Computed values

Within r²SCAN, ZnGaPS (space group P3m1) is found to have an incompressibility of 82 GPa.

Rb2SnTe4 (space group C2/m) was studied in r2SCAN+rVV10, where its magnetic moment per atom equals 0.00 μB/atom.

NiVO3 (space group R3c) was studied in r²SCAN, where its E_f equals -2.04 eV per atom.

Within linear response in r2SCAN, ScZr3MoTc7 (space group P3m1) (spin-orbit: if heavy) is found to have a dimensionless e-ph coupling constant of 1.49.

MgPtO3 (space group C2/m) was studied in r²SCAN, where its mean atomic volume equals 11.2 Å3/atom.

Within r²SCAN, LiMg4HgSi (space group P4/mmm) is found to have a ρ_calc of 3.98 g cm⁻³, an energy above the convex hull of competing phases of 39 meV atom⁻¹, a cohesive energy of 2.15 eV per atom and a DOS at the Fermi level of 0.18 per eV per atom.

chalcopyrite BeGeN2 (temperature: 300, bands: hse06, carriers: holes, doping: 19) was studied in AMSET (r2SCAN's bands fitted to HSE06's, with spin-orbit coupling), where its polar optical phonon scattering rate of holes in the pure crystal at room temperature equals 8.5 per ps, its μp from AMSET at room temperature and 10¹⁹ holes/cm³ equals 42 cm² V⁻¹ s⁻¹, its AMSET electrical conductivity at room temperature for a hole concentration of 10¹⁹ cm⁻³ equals 68 S/cm, its AMSET-predicted Seebeck coefficient α at nh = 10¹⁹ cm⁻³ and T = 300 K equals 384 μV/K and its thermoelectric power factor (PF) anisotropy ratio, best/worst axis, with hole doping optimized for the best axis (AMSET, T = 300 K) equals 1.1.

Ge2Te3 (space group R-3) was studied in r2SCAN+rVV10, where its E_exf equals 17.4 meV Å⁻².